Relaxed structures from a DFT study of Zn on Ga's site at the Ga core of the 30° Shockley partial in GaSb (F-43m)

They can include metastable forms and reference structures, such as a clean host or a free molecule. Learned potentials proposed many of the starting structures, and made any amorphous part.

The defect in the perfect supercell (Ga287Sb288Zn, charge +1), relaxed in r2SCAN:
576
Lattice="22.5373 -21.2484 0 22.5373 21.2484 0 0 0 17.3492" pbc="T T T"
Sb 22.538 -18.592 -0.001
Ga 25.04 -17.708 0
Sb 25.041 -15.051 0
Sb 17.531 -15.049 0
Ga 20.034 -14.165 0.001
Ga 27.544 -14.166 0.001
Sb 12.522 -11.509 0
Sb 20.034 -11.507 0
Sb 27.546 -11.509 0.001
Ga 15.025 -10.625 0.001
Ga 22.538 -10.624 0.001
Ga 30.049 -10.624 -0.001
Sb 15.026 -7.966 0
Sb 22.538 -7.966 0
Sb 30.048 -7.967 0.004
Ga 10.016 -7.083 0
Ga 17.529 -7.082 0.001
Ga 25.043 -7.084 0.001
Sb 10.017 -4.425 -0.001
Sb 17.531 -4.423 0
Sb 25.046 -4.427 0
Ga 5.007 -3.542 0
Ga 12.521 -3.54 0
Ga 20.035 -3.541 0.001
Ga 27.552 -3.547 0
Sb 5.009 -0.884 -0.001
Sb 12.522 -0.881 -0.001
Sb 20.036 -0.883 -0.001
Sb 27.551 -0.888 0
Sb 35.06 -0.885 0.002
Ga 7.512 0.001 0
Ga 15.025 0.004 0
Ga 22.54 0 0.001
Ga 30.056 -0.007 -0.001
Sb 7.513 2.659 -0.001
Sb 15.025 2.662 -0.001
Sb 22.539 2.658 -0.001
Sb 30.053 2.653 0
Sb 37.565 2.656 0
Ga 10.016 3.546 0.001
Ga 17.529 3.547 0
Ga 25.044 3.541 0.001
Ga 32.556 3.538 0
Ga 40.067 3.54 0
Sb 10.019 6.203 -0.001
Sb 25.043 6.198 -0.001
Sb 32.556 6.197 0
Ga 12.521 7.098 -0.001
Ga 20.032 7.088 0
Ga 27.546 7.081 0.001
Ga 35.059 7.08 0
Sb 27.546 9.739 -0.001
Ga 22.534 10.626 0
Ga 30.049 10.623 0
Ga 15.032 10.656 0.012
Sb 30.051 13.281 -0.001
Ga 17.504 14.147 0.012
Ga 25.039 14.165 -0.001
Ga 22.535 21.246 0
Ga 21.285 -17.708 2.168
Sb 21.286 -15.05 2.169
Sb 28.799 -15.049 2.168
Ga 16.278 -14.166 2.169
Ga 23.789 -14.166 2.17
Sb 16.278 -11.508 2.169
Sb 23.79 -11.509 2.17
Sb 31.307 -11.505 2.166
Ga 11.269 -10.626 2.169
Ga 18.782 -10.624 2.17
Ga 26.293 -10.625 2.17
Sb 11.27 -7.967 2.168
Sb 18.782 -7.965 2.169
Sb 26.292 -7.968 2.171
Sb 33.816 -7.96 2.156
Ga 13.773 -7.083 2.169
Ga 21.286 -7.083 2.17
Ga 28.796 -7.087 2.17
Ga 36.337 -7.104 2.15
Sb 6.261 -4.426 2.167
Sb 13.774 -4.424 2.168
Sb 21.288 -4.425 2.168
Sb 28.805 -4.429 2.168
Sb 36.31 -4.437 2.156
Ga 31.313 -3.552 2.16
Ga 38.811 -3.553 2.159
Ga 8.764 -3.541 2.169
Ga 16.277 -3.539 2.169
Ga 23.793 -3.543 2.17
Sb 1.253 -0.885 2.167
Sb 8.765 -0.883 2.168
Sb 16.278 -0.881 2.168
Sb 23.793 -0.885 2.168
Sb 31.308 -0.891 2.167
Sb 38.815 -0.89 2.165
Ga 3.755 0 2.169
Ga 11.268 0.002 2.169
Ga 18.782 0.002 2.169
Ga 26.298 -0.003 2.169
Ga 33.809 -0.002 2.168
Ga 41.316 -0.004 2.167
Sb 3.757 2.657 2.168
Sb 11.269 2.66 2.168
Sb 18.782 2.66 2.167
Sb 26.297 2.655 2.168
Sb 33.808 2.657 2.169
Sb 41.319 2.655 2.168
Ga 6.26 3.543 2.169
Ga 13.772 3.547 2.168
Ga 21.286 3.543 2.169
Ga 28.801 3.537 2.169
Ga 36.312 3.538 2.169
Sb 13.774 6.205 2.166
Sb 21.286 6.2 2.167
Sb 28.8 6.196 2.168
Sb 36.312 6.198 2.169
Ga 8.766 7.087 2.168
Ga 16.279 7.084 2.172
Ga 23.79 7.083 2.169
Ga 31.302 7.08 2.169
Sb 16.279 9.738 2.168
Sb 23.79 9.741 2.167
Sb 31.303 9.739 2.168
Ga 11.275 10.631 2.161
Ga 18.78 10.626 2.171
Ga 26.293 10.624 2.169
Sb 18.789 13.284 2.168
Sb 26.294 13.281 2.167
Ga 21.288 14.164 2.172
Ga 28.797 14.165 2.168
Sb 21.285 16.822 2.165
Ga 23.787 17.706 2.168
Sb 22.538 -18.592 4.336
Ga 25.041 -17.707 4.337
Sb 17.53 -15.051 4.337
Sb 25.043 -15.05 4.337
Ga 20.033 -14.166 4.338
Ga 27.546 -14.165 4.338
Sb 12.522 -11.509 4.337
Sb 20.034 -11.508 4.338
Sb 27.548 -11.508 4.337
Ga 15.025 -10.624 4.338
Ga 22.537 -10.624 4.339
Ga 30.053 -10.624 4.336
Sb 15.025 -7.966 4.337
Sb 22.537 -7.967 4.339
Sb 30.055 -7.967 4.336
Ga 10.017 -7.083 4.337
Ga 17.529 -7.082 4.338
Ga 25.041 -7.084 4.34
Ga 32.564 -7.09 4.329
Sb 10.018 -4.425 4.337
Sb 17.53 -4.423 4.337
Sb 25.046 -4.427 4.338
Sb 32.56 -4.43 4.334
Sb 40.066 -4.428 4.332
Ga 35.067 -3.552 4.328
Ga 5.007 -3.541 4.337
Ga 12.52 -3.54 4.338
Ga 20.035 -3.541 4.338
Ga 27.552 -3.546 4.337
Sb 5.009 -0.884 4.337
Sb 12.522 -0.882 4.337
Sb 20.035 -0.883 4.336
Sb 27.55 -0.887 4.337
Sb 35.061 -0.89 4.335
Sb 42.571 -0.886 4.335
Ga -0.001 -0.002 4.337
Ga 7.512 0.001 4.337
Ga 15.025 0.003 4.337
Ga 22.54 0 4.338
Ga 30.055 -0.007 4.337
Ga 37.564 -0.007 4.335
Sb 7.513 2.659 4.337
Sb 15.026 2.661 4.336
Sb 22.54 2.657 4.336
Sb 30.053 2.653 4.337
Sb 37.564 2.654 4.337
Ga 10.017 3.545 4.338
Ga 17.53 3.541 4.339
Ga 25.044 3.54 4.338
Ga 32.556 3.539 4.339
Ga 40.067 3.539 4.337
Sb 10.018 6.202 4.336
Sb 17.532 6.198 4.338
Sb 25.043 6.197 4.336
Sb 32.555 6.197 4.338
Ga 12.522 7.088 4.337
Ga 20.034 7.084 4.338
Ga 27.547 7.081 4.338
Ga 35.059 7.081 4.338
Sb 12.523 9.745 4.334
Sb 20.035 9.741 4.336
Sb 27.547 9.738 4.336
Ga 15.029 10.626 4.337
Ga 22.538 10.624 4.338
Ga 30.05 10.623 4.337
Sb 15.026 13.283 4.338
Sb 22.543 13.281 4.338
Sb 30.051 13.281 4.336
Ga 17.53 14.16 4.336
Ga 25.044 14.165 4.338
Sb 25.042 16.823 4.336
Ga 20.031 17.703 4.335
Ga 21.285 -17.708 6.506
Sb 21.286 -15.05 6.506
Sb 28.8 -15.048 6.506
Ga 16.277 -14.167 6.506
Ga 23.79 -14.165 6.506
Sb 16.277 -11.508 6.506
Sb 23.791 -11.508 6.506
Sb 31.305 -11.506 6.506
Ga 11.269 -10.625 6.506
Ga 18.781 -10.624 6.507
Ga 26.296 -10.624 6.507
Sb 11.269 -7.967 6.505
Sb 18.78 -7.966 6.506
Sb 26.297 -7.967 6.506
Sb 33.809 -7.965 6.506
Ga 13.772 -7.082 6.506
Ga 21.284 -7.082 6.507
Ga 28.804 -7.087 6.507
Ga 36.317 -7.088 6.506
Sb 6.261 -4.426 6.505
Sb 13.774 -4.424 6.505
Sb 21.288 -4.424 6.506
Sb 28.803 -4.428 6.506
Sb 36.311 -4.428 6.505
Ga 8.764 -3.541 6.506
Ga 16.277 -3.54 6.506
Ga 23.793 -3.542 6.507
Ga 31.31 -3.55 6.506
Ga 38.816 -3.549 6.505
Sb 1.253 -0.885 6.505
Sb 8.765 -0.883 6.505
Sb 16.278 -0.881 6.505
Sb 23.792 -0.884 6.506
Sb 31.307 -0.89 6.505
Sb 38.815 -0.888 6.505
Ga 3.755 0 6.506
Ga 11.268 0.002 6.506
Ga 18.783 0 6.507
Ga 26.297 -0.003 6.507
Ga 33.811 -0.008 6.506
Ga 41.318 -0.004 6.505
Sb 3.757 2.658 6.505
Sb 11.27 2.66 6.506
Sb 18.784 2.657 6.506
Sb 26.296 2.655 6.506
Sb 33.809 2.653 6.505
Sb 41.319 2.655 6.505
Ga 6.26 3.543 6.506
Ga 13.773 3.545 6.506
Ga 21.287 3.541 6.507
Ga 28.8 3.537 6.507
Ga 36.312 3.537 6.506
Sb 13.774 6.203 6.506
Sb 21.288 6.198 6.505
Sb 28.8 6.196 6.505
Sb 36.312 6.197 6.505
Ga 8.766 7.086 6.507
Ga 16.278 7.084 6.507
Ga 23.791 7.082 6.507
Ga 31.302 7.082 6.506
Sb 16.278 9.741 6.506
Sb 23.792 9.739 6.505
Sb 31.303 9.74 6.505
Ga 11.274 10.626 6.507
Ga 18.782 10.625 6.506
Ga 26.295 10.623 6.506
Sb 18.784 13.283 6.505
Sb 26.299 13.28 6.505
Ga 21.287 14.164 6.505
Ga 28.8 14.165 6.506
Sb 21.286 16.822 6.504
Ga 23.788 17.706 6.505
Sb 22.538 -18.592 8.674
Ga 25.041 -17.707 8.675
Sb 17.53 -15.05 8.674
Sb 25.043 -15.049 8.674
Ga 20.033 -14.166 8.675
Ga 27.547 -14.164 8.676
Sb 12.522 -11.508 8.674
Sb 20.034 -11.508 8.674
Sb 27.549 -11.508 8.675
Ga 15.025 -10.624 8.675
Ga 22.538 -10.624 8.675
Ga 30.054 -10.624 8.678
Sb 15.025 -7.966 8.674
Sb 22.537 -7.966 8.674
Sb 30.055 -7.966 8.676
Ga 10.017 -7.083 8.675
Ga 17.529 -7.082 8.675
Ga 25.041 -7.084 8.674
Ga 32.564 -7.09 8.684
Sb 10.018 -4.425 8.674
Sb 17.531 -4.423 8.674
Sb 25.046 -4.426 8.674
Sb 32.56 -4.43 8.677
Sb 40.066 -4.428 8.676
Ga 35.067 -3.552 8.683
Ga 5.008 -3.541 8.674
Ga 12.521 -3.54 8.675
Ga 20.035 -3.541 8.676
Ga 27.552 -3.545 8.677
Sb 5.009 -0.884 8.674
Sb 12.522 -0.882 8.674
Sb 20.036 -0.883 8.675
Sb 27.55 -0.887 8.674
Sb 35.061 -0.89 8.675
Sb 42.571 -0.886 8.674
Ga -0.001 -0.001 8.674
Ga 7.512 0.001 8.675
Ga 15.025 0.003 8.675
Ga 22.54 0 8.676
Ga 30.055 -0.007 8.676
Ga 37.564 -0.006 8.676
Sb 7.514 2.659 8.674
Sb 15.026 2.661 8.675
Sb 22.54 2.657 8.675
Sb 30.053 2.653 8.674
Sb 37.564 2.654 8.674
Ga 10.017 3.545 8.675
Ga 17.53 3.542 8.675
Ga 25.044 3.54 8.676
Ga 32.556 3.539 8.674
Ga 40.067 3.539 8.675
Sb 10.018 6.202 8.675
Sb 17.531 6.198 8.674
Sb 25.043 6.197 8.675
Sb 32.555 6.198 8.673
Ga 12.522 7.089 8.676
Ga 20.034 7.084 8.675
Ga 27.547 7.081 8.675
Ga 35.059 7.081 8.675
Sb 12.523 9.746 8.678
Sb 20.035 9.741 8.674
Sb 27.547 9.739 8.674
Ga 15.029 10.626 8.677
Ga 22.538 10.624 8.674
Ga 30.05 10.623 8.675
Sb 15.026 13.284 8.672
Sb 22.544 13.281 8.671
Sb 30.052 13.281 8.675
Ga 17.53 14.161 8.675
Ga 25.044 14.165 8.673
Sb 25.042 16.823 8.674
Ga 20.031 17.703 8.675
Ga 21.285 -17.708 10.843
Sb 21.286 -15.05 10.842
Sb 28.8 -15.048 10.844
Ga 16.278 -14.166 10.843
Ga 23.789 -14.166 10.844
Sb 16.278 -11.507 10.843
Sb 23.79 -11.508 10.843
Sb 31.307 -11.504 10.846
Ga 11.269 -10.625 10.844
Ga 18.782 -10.624 10.844
Ga 26.294 -10.625 10.844
Sb 11.27 -7.967 10.843
Sb 18.782 -7.965 10.843
Sb 26.292 -7.968 10.841
Ga 13.773 -7.082 10.844
Ga 21.286 -7.082 10.844
Ga 28.796 -7.087 10.844
Sb 6.261 -4.425 10.842
Sb 13.774 -4.423 10.843
Sb 21.288 -4.425 10.843
Sb 28.805 -4.428 10.844
Ga 8.764 -3.541 10.843
Ga 16.277 -3.539 10.844
Ga 23.793 -3.543 10.845
Sb 1.253 -0.884 10.842
Sb 8.765 -0.883 10.843
Sb 16.278 -0.881 10.843
Sb 23.793 -0.885 10.843
Sb 31.308 -0.891 10.844
Sb 38.815 -0.89 10.844
Ga 3.756 0 10.843
Ga 11.268 0.002 10.844
Ga 18.783 0.002 10.844
Ga 26.298 -0.003 10.845
Ga 33.809 -0.001 10.843
Ga 41.316 -0.004 10.844
Sb 3.757 2.658 10.843
Sb 11.27 2.66 10.843
Sb 18.782 2.66 10.844
Sb 26.297 2.655 10.843
Sb 33.808 2.658 10.841
Sb 41.319 2.656 10.842
Ga 6.26 3.543 10.844
Ga 13.772 3.547 10.844
Ga 21.287 3.543 10.844
Ga 28.801 3.538 10.844
Ga 36.312 3.539 10.843
Sb 13.773 6.205 10.845
Sb 21.286 6.201 10.844
Sb 28.8 6.196 10.843
Sb 36.312 6.198 10.842
Ga 8.766 7.087 10.845
Ga 16.279 7.085 10.842
Ga 23.79 7.083 10.844
Ga 31.303 7.08 10.844
Sb 16.279 9.739 10.844
Sb 23.79 9.741 10.843
Sb 31.303 9.739 10.843
Ga 18.779 10.627 10.842
Ga 26.293 10.624 10.844
Sb 18.789 13.284 10.841
Sb 26.295 13.281 10.843
Ga 21.288 14.164 10.839
Ga 28.797 14.165 10.844
Sb 21.285 16.822 10.844
Ga 23.787 17.706 10.843
Sb 33.816 -7.959 10.855
Ga 36.337 -7.103 10.862
Sb 36.31 -4.436 10.853
Ga 31.313 -3.552 10.853
Ga 38.811 -3.552 10.851
Ga 11.275 10.632 10.852
Sb 22.538 -18.592 13.011
Ga 25.041 -17.707 13.012
Sb 25.041 -15.05 13.011
Sb 17.531 -15.049 13.011
Ga 20.034 -14.165 13.012
Ga 27.545 -14.166 13.013
Sb 12.522 -11.509 13.012
Sb 20.034 -11.507 13.011
Sb 27.546 -11.509 13.011
Ga 15.025 -10.624 13.012
Ga 22.538 -10.624 13.013
Ga 30.049 -10.624 13.015
Sb 15.026 -7.966 13.012
Sb 22.538 -7.966 13.012
Sb 30.048 -7.967 13.008
Ga 10.016 -7.083 13.012
Ga 17.53 -7.082 13.013
Ga 25.043 -7.084 13.013
Ga 32.557 -7.104 13.042
Sb 10.018 -4.424 13.011
Sb 17.531 -4.423 13.012
Sb 25.046 -4.427 13.012
Sb 32.57 -4.437 13.014
Sb 40.061 -4.434 13.019
Ga 5.007 -3.542 13.012
Ga 12.52 -3.54 13.012
Ga 20.035 -3.541 13.013
Ga 27.552 -3.547 13.014
Ga 35.078 -3.544 13.04
Sb 5.009 -0.884 13.011
Sb 12.522 -0.881 13.012
Sb 20.036 -0.883 13.012
Sb 27.551 -0.888 13.012
Sb 35.06 -0.884 13.007
Sb 42.571 -0.887 13.011
Ga -0.002 -0.002 13.011
Ga 7.512 0.001 13.012
Ga 15.025 0.004 13.012
Ga 22.54 0 13.013
Ga 30.056 -0.007 13.014
Ga 37.563 -0.004 13.014
Sb 7.513 2.659 13.012
Sb 15.026 2.663 13.012
Sb 22.54 2.658 13.012
Sb 30.053 2.653 13.012
Sb 37.565 2.657 13.01
Ga 10.016 3.546 13.012
Ga 17.529 3.547 13.013
Ga 25.044 3.541 13.013
Ga 32.556 3.538 13.012
Ga 40.067 3.541 13.012
Sb 10.019 6.203 13.013
Sb 17.528 6.205 13.013
Sb 25.043 6.198 13.012
Sb 32.556 6.197 13.012
Ga 12.521 7.099 13.014
Ga 20.032 7.088 13.012
Ga 27.547 7.081 13.013
Ga 35.059 7.081 13.012
Sb 20.031 9.745 13.013
Sb 27.546 9.739 13.011
Sb 12.527 9.755 13.022
Ga 22.534 10.626 13.012
Ga 30.049 10.623 13.012
Ga 15.031 10.657 13.002
Sb 15.011 13.298 13.043
Sb 22.536 13.283 13.012
Sb 30.051 13.281 13.011
Ga 17.505 14.148 12.999
Ga 25.039 14.165 13.012
Sb 25.041 16.823 13.011
Ga 20.022 17.701 13.012
Ga 21.287 -17.705 15.18
Sb 28.796 -15.053 15.181
Sb 21.287 -15.048 15.18
Ga 16.278 -14.167 15.181
Ga 23.79 -14.165 15.181
Sb 16.278 -11.508 15.18
Sb 23.791 -11.507 15.181
Sb 31.301 -11.513 15.181
Ga 11.269 -10.626 15.181
Ga 18.782 -10.624 15.181
Ga 26.295 -10.624 15.182
Ga 33.79 -10.593 15.182
Sb 11.27 -7.967 15.18
Sb 18.782 -7.965 15.18
Sb 26.295 -7.967 15.181
Sb 33.845 -7.953 15.18
Ga 13.773 -7.082 15.181
Ga 21.286 -7.083 15.182
Ga 28.8 -7.089 15.182
Zn 36.312 -7.085 15.181
Sb 36.316 -4.462 15.178
Sb 6.261 -4.425 15.179
Sb 13.774 -4.424 15.18
Sb 21.288 -4.425 15.18
Sb 28.807 -4.43 15.181
Ga 31.316 -3.554 15.181
Ga 8.764 -3.541 15.181
Ga 16.278 -3.539 15.181
Ga 23.793 -3.543 15.182
Ga 38.784 -3.54 15.18
Sb 1.251 -0.886 15.179
Sb 8.765 -0.883 15.18
Sb 16.278 -0.881 15.18
Sb 23.793 -0.885 15.18
Sb 31.309 -0.892 15.18
Sb 38.822 -0.881 15.179
Ga 3.754 -0.002 15.18
Ga 11.268 0.003 15.181
Ga 18.783 0.002 15.181
Ga 26.298 -0.003 15.181
Ga 33.812 -0.006 15.181
Ga 41.32 0.003 15.18
Sb 3.755 2.655 15.18
Sb 11.27 2.662 15.18
Sb 18.782 2.66 15.18
Sb 26.297 2.655 15.18
Sb 33.809 2.655 15.18
Sb 41.322 2.661 15.18
Ga 6.258 3.54 15.181
Ga 13.772 3.549 15.181
Ga 21.287 3.544 15.181
Ga 28.801 3.538 15.181
Ga 36.312 3.538 15.181
Sb 13.774 6.207 15.18
Sb 21.285 6.201 15.18
Sb 28.8 6.196 15.18
Sb 36.312 6.198 15.18
Ga 8.76 7.082 15.181
Ga 16.275 7.099 15.181
Ga 23.789 7.084 15.181
Ga 31.302 7.081 15.181
Sb 23.789 9.741 15.18
Sb 31.303 9.739 15.18
Sb 16.268 9.755 15.18
Ga 18.771 10.633 15.181
Ga 26.292 10.624 15.181
Sb 18.769 13.29 15.179
Sb 26.294 13.281 15.179
Ga 21.273 14.162 15.18
Ga 28.797 14.165 15.181
Sb 21.283 16.821 15.179
Ga 23.785 17.704 15.18
Ga 32.557 -7.105 17.321
Sb 32.57 -4.438 17.346
Sb 40.061 -4.434 17.338
Ga 35.078 -3.546 17.321
Sb 42.571 -0.887 17.347
Ga 37.563 -0.004 17.346
Sb 17.528 6.204 17.347
Sb 20.03 9.745 17.346
Sb 12.528 9.755 17.339
Sb 15.011 13.297 17.315
Sb 22.536 13.283 17.346
Sb 25.041 16.822 17.347
Ga 20.022 17.701 17.347
